Formula  Space group  System  Functional  Remark  Result
PtBa6S5  C2/m  (010) surface plane, 6.7 Å film  PET-OMAD-S (machine-learned potential)  -  surface energy γ 0.72 J/m2
In3Ag4Au5  Cm  neutral vacancy on the indium sublattice (next to 3 Ag, 5 Au and 4 In), 36-atom cell, from the pure elements  r²SCAN  doubtful  defect formation energy 0.62 eV
Au2NiFe  P4mm  neutral vacancy on the gold sublattice (next to 8 Au, 1 Fe and 4 Ni), 32-atom cell  GGA-PBEsol  -  density of states N(E) averaged over approximately EF ± 0.4 eV 0.806 states/eV per atom; spin polarization ratio near the Fermi energy -58.17 %; maximum atom-resolved spin moment 2.881 μB
orthorhombic EuF3  -  -  HSE  -  calculated bandgap energy 5.01 eV